Computed values

SnNbSr2O6 in P4/mmm | LAK | calculated energy gap: 0.00 eV
CdHgZnS3 in P3m1, -1.2% biaxial strain in the (0001) plane | GW (G0W0@PBE) | calculated energy gap: 1.03 eV
BiGaCu6 in P-6m2, (0001) in-plane biaxial strain of +0.5% | DFT (PBE) | calculated energy gap: 0.00 eV
Sb2S3 in C2/m, (001) in-plane biaxial strain of +3% | r²SCAN+D3(BJ) | calculated energy gap: 1.07 eV; vs experiment: unstrained Sb2S3 (orthorhombic): band gap 1.7 eV (0 K, approximate)
PbGeF8 in C2/m, in the unit cell of SnGeF8 | PBE0 | calculated energy gap: 4.92 eV
Al2Nb2CN3 in Cmmm, in the unit cell of Nb2V2CN3 | DFT (PBEsol) | calculated energy gap: 0.00 eV
Al2ScYN4 in R-3m | DFT (PBEsol) | calculated energy gap: 0.22 eV
In6PNAs4 in Pmm2, -1.2% biaxial strain in the (001) plane | DFT (PBE) | calculated energy gap: 0.00 eV
SnPbSiO6 in P2 | mBJ | calculated energy gap: 3.41 eV
Al2YLaO6 in R32 | hybrid DFT (HSE06) | calculated energy gap: 6.19 eV
ordered Sn0.5Ge0.5Se in Pmc2_1, (001) in-plane biaxial strain of -1.5% | HSE06@PBE | calculated energy gap: 0.80 eV
TaLiS3 in Amm2 | LAK | calculated energy gap: 0.74 eV